Calculated properties

Al2CuAgO4 (P-6m2) was studied in DFT-HSE06, where its calculated VBM–CBM gap equals 2.34 eV. Within DFT-r2SCAN, ScNiBaS3 (P-1) is found to have a formation energy of -1.83 eV per atom. Within r²SCAN+rVV10, NH4Al(BH4)4 (Fddd) is found to have an EFG tensor eigenvalue V_zz for N of -0.025 ×10²¹ V/m², a η_Q(N) of 0.70, a magnitude of the N quadrupole coupling constant of 0.012 MHz, a highest N NQR frequency of 0.011 MHz, an EFG tensor eigenvalue V_zz for Al of 1.39 ×10²¹ V/m² and a η_Q(Al) of 0.03. Within DFT-r2SCAN, Sr2Pt3GeSi4 (P-4m2) is found to have a 5d orbital population per Pt atom (occupied states) of 9.0, an occupied Pt 5d band center relative to the Fermi level of -4.11 eV, a 4s orbital population per Ge atom (occupied states) of 1.5, an occupied Ge 4s band center relative to the Fermi level of -8.48 eV, a 4p orbital population per Ge atom (occupied states) of 2.8 and an occupied Ge 4p band center relative to the Fermi level of -4.34 eV. SnMg2S (R-3m) was studied in DFT-r2SCAN, where its formation energy equals -0.86 eV per atom. CuNi9O10 (P-1) was studied in DFT-HSE06, where its calculated VBM–CBM gap equals 2.82 eV. Within r²SCAN+rVV10, SnY6Ge2Te3 (C2/m) is found to have a bulk resistivity times mean free path along the axis where the product is largest of 97.5 ×10⁻¹⁶ Ω m². Within DFT-r2SCAN, In4Mg7Ca3 (C2/m) is found to have a G of 21.2 GPa, an E-modulus of 53.6 GPa, a Poisson's ratio ν of 0.27, a mass per unit volume of 3.42 g/cm³, a K of 37.7 GPa and a universal anisotropy index A^U of 1.6.